Simulation summary

compound	symmetry	system	functional	⟨m_h*⟩ (HSE06) [m0]
α-gallium germanium telluride	-	carriers: both	HSE06 with spin-orbit coupling where it matters, averaged at 300 K, over all directions	0.22
SnMg2Li6S6	R-3	-	HSE06 with spin-orbit coupling where it matters, averaged at 300 K, over all directions	1.56
Si8BC8P	P3m1	-	HSE06 with spin-orbit coupling where it matters, averaged at 300 K, over all directions	0.71
CdMgBaAs2	Cmme	carriers: both	HSE06 with spin-orbit coupling where it matters, averaged at 300 K, over all directions	0.27
indium(II) sulfide	Immm	-	HSE06 with spin-orbit coupling where it matters, averaged at 300 K, over all directions	1.23
Cd2CaP2	P-3m1	-	HSE06 with spin-orbit coupling where it matters, averaged at 300 K	0.57
BeCN2	Amm2	-	HSE06 with spin-orbit coupling where it matters, averaged at 300 K, over all directions	0.96
WAs2Te2	R3m	-	HSE06 with spin-orbit coupling where it matters, averaged at 300 K, over all directions	0.74